{"formula": "pyrargyrite (Ag3SbS3)", "sg": "R3c", "case": "at 2 GPa", "xc": "DFT (PBE)", "ΔV/V [%]": -7.168}